LAK on r²SCAN geometries gives a Zn atom (bonded to 4 O; 3.59 Å from the defect) at interstitial H (charge +1; as a hydroxyl; nearest metals In at 2.5 Å, Zn at 2.5 Å, Zn at 2.5 Å, Ga at 2.8 Å and Zn at 3.1 Å) in amorphous InGaZnO4 (remark: such values missed their lab check; a learned potential made the glass) a ⁶⁷Zn quadrupolar coupling constant C_Q of 21.0 MHz.
r2SCAN gives a Zn atom (bonded to 4 O at 1.87 to 2.14 Å) in amorphous In-Ga-Zn oxide (In:Ga:Zn = 1:3:6) (defect-free, quenched sample 7) (remark: such values missed their lab check; a learned potential made the glass) a ⁶⁷Zn quadrupolar coupling constant C_Q of -30.1 MHz and a η (EFG) of 0.87.
r2SCAN gives a Zn atom (bonded to 4 O; 3.39 Å from the defect) at an O vacancy with one H 3.6 Å away (charge -1; as H on metal; the missing O was bonded to 1 In and 3 Zn; the metals nearest to the vacant site are In at 2.0 Å, Zn at 2.1 Å, In at 2.4 Å, In at 2.6 Å and Zn at 3.1 Å) in indium zinc oxide (amorphous, 1 In per 1 Zn) (remark: such values missed their lab check; a learned potential made the glass; it may ionize in a larger cell; metals trap two of the electrons, and in HSE06 such forms are almost never as stable as charge +1) a ⁶⁷Zn quadrupolar coupling constant C_Q of -25.3 MHz and a η (EFG) of 0.31.
r2SCAN predicts that a Zn atom (bonded to 4 O at 1.85 to 2.13 Å) in amorphous phase of In-Ga-Zn-O with 2:3:1 cation stoichiometry (no defects, quench #8) (remark: such values missed their lab check; a learned potential made the glass) has a ⁶⁷Zn quadrupolar coupling constant C_Q of -33.5 MHz and a η (EFG) of 0.36.